DFT results

Be1 Cd1 Se2 (Cm), under biaxial strain of -2.25% in the (010) plane, other dimensions fixed by PET-OMat-S (machine-learned potential) => elastic strain energy 10.57 meV atom⁻¹, direction-averaged in-plane stress σ_ip (positive for tension) -3.457 GPa
Al4 C1 O4 (Cmc2₁), uniaxial [001] strain of +1.5% by CHGNet 0.3.0 (machine-learned potential) => elastic strain energy 0.767 meV atom⁻¹, uniaxial stress σ (positive in tension) 1.304 GPa
Hg1 Pt1 Ti1 (P4/nmm), under +1.2% shear between [100] and [001] by MACE-MPA-0 (machine-learned potential) => elastic strain energy 0.330 meV atom⁻¹, τ 0.482 GPa
wurtzite BeO (P63mc), -1% uniaxial strain along [11-20] by Tersoff (force field) => elastic strain energy 1.021 meV atom⁻¹, uniaxial stress σ (positive in tension) -4.454 GPa
MgZnS2 (I-42d), +3% uniaxial strain along [110], other dimensions held by r²SCAN => elastic strain energy 6.340 meV atom⁻¹, uniaxial stress σ (positive in tension) 3.150 GPa
Rb2Cu2HfS4 (C222), +1.5% uniaxial strain along [001] by r²SCAN+SOC => elastic strain energy 1.145 meV atom⁻¹, uniaxial stress σ (positive in tension) 1.005 GPa
Bi1 Cu1 O8 W2 (P1), +0.5% (001) biaxial strain by r²SCAN => elastic strain energy 0.377 meV atom⁻¹, direction-averaged in-plane stress σ_ip (positive for tension) 0.910 GPa
Al2 In1 N4 Sc1 (P4̄m2), +0.8% (001) biaxial strain by PBEsol => elastic strain energy 0.854 meV atom⁻¹, direction-averaged in-plane stress σ_ip (positive for tension) 1.376 GPa
Cu4 Mg1 P2 (P4₂/mnm), -2.4% (001) biaxial strain by SevenNet-0 (machine-learned potential) => elastic strain energy 6.391 meV atom⁻¹, direction-averaged in-plane stress σ_ip (positive for tension) -3.190 GPa
B1 CaO, -2% (111) biaxial strain by PET-OMAD-S (machine-learned potential) => elastic strain energy 8.181 meV atom⁻¹, direction-averaged in-plane stress σ_ip (positive for tension) -4.969 GPa
Ba4PoTe3 (Pm-3m), +1.6% biaxial strain in the (001) plane by PBEsol => elastic strain energy 5.273 meV atom⁻¹, direction-averaged in-plane stress σ_ip (positive for tension) 1.189 GPa
orthorhombic KNbO₃, under biaxial strain of +1.6% in the (010) plane, other dimensions fixed by MS-B86bl => elastic strain energy 5.364 meV atom⁻¹, direction-averaged in-plane stress σ_ip (positive for tension) 4.187 GPa
scheelite-type SrMoO₄, +4.5% (100) biaxial strain by r²SCAN+rVV10 => elastic strain energy 18.65 meV atom⁻¹, direction-averaged in-plane stress σ_ip (positive for tension) 4.401 GPa
KGaSe2 (C2/c), +2.4% biaxial strain in the (001) plane, other dimensions held by LDA => elastic strain energy 3.984 meV atom⁻¹, direction-averaged in-plane stress σ_ip (positive for tension) 0.886 GPa
Al1 N3 Sc1 Y1 (P3m1), uniaxial [11̄00] strain of +0.8% by r²SCAN => elastic strain energy 0.562 meV atom⁻¹, uniaxial stress σ (positive in tension) 2.104 GPa
Lu2BiSbO6 (R3), -0.5% biaxial strain in the (0001) plane by PBEsol => elastic strain energy 0.395 meV atom⁻¹, direction-averaged in-plane stress σ_ip (positive for tension) -0.843 GPa
TiAl3-type Pd₃In, +2% (110) biaxial strain by PET-OMAD-S (machine-learned potential) => elastic strain energy 7.642 meV atom⁻¹, direction-averaged in-plane stress σ_ip (positive for tension) 3.902 GPa
tetragonal PbTiO₃ (P4mm), uniaxial [100] strain of -1.2% by MS-B86bl => elastic strain energy 0.680 meV atom⁻¹, uniaxial stress σ (positive in tension) -1.403 GPa
Hf2S (P63/mmc), -1.2% uniaxial strain along [11-20] by PBEsol => elastic strain energy 1.493 meV atom⁻¹, uniaxial stress σ (positive in tension) -1.998 GPa
Ga2 In1 P3 (P3m1), -0.8% (0001) biaxial strain by GFN1-xTB (tight binding) => elastic strain energy 1.338 meV atom⁻¹, direction-averaged in-plane stress σ_ip (positive for tension) -1.174 GPa
rutile SnO2 (P42/mnm), +2% biaxial strain in the (100) plane, other dimensions held by PBEsol => elastic strain energy 12.73 meV atom⁻¹, direction-averaged in-plane stress σ_ip (positive for tension) 8.411 GPa
Sb4Se3 (R-3m), -2% uniaxial strain along [1-100] by rev-vdW-DF2 => elastic strain energy 1.991 meV atom⁻¹, uniaxial stress σ (positive in tension) -1.055 GPa
GaBP2 (P-4m2), +2.4% biaxial strain in the (110) plane, other dimensions held by PBEsol => elastic strain energy 14.71 meV atom⁻¹, direction-averaged in-plane stress σ_ip (positive for tension) 6.104 GPa
Si-III, +0.5% (110) biaxial strain by r²SCAN => elastic strain energy 0.583 meV atom⁻¹, direction-averaged in-plane stress σ_ip (positive for tension) 1.047 GPa